1. SiO2 on Si(001), Si atom (bonded to 2 O at 1.62 to 1.63 Å and 2 Si at 2.40 to 2.43 Å; 1.4 Å from the defect's centre; 0.1 Å into the amorphous SiO2 from the interface) at an O vacancy (charge 0; 1.4 Å into the amorphous SiO2 from the interface) in a stack: PBEsol ΔSCF on HSE06 geometries (remark: atoms' shifts narrowly missed their lab check; one small model of the interface; the frozen core made Si's shifts 12% too large in test molecules; includes this model's interface dipole) ΔE_B(Si 2p) referenced to the mean E_B inside the Si without the defect 1.70 eV, Si 2p core-level shift in the initial-state approximation, relative to the average for atoms inside the silicon in the absence of the defect 0.85 eV, final-state contribution to the Si 2p core-level shift relative to the mean line inside defect-free Si 0.85 eV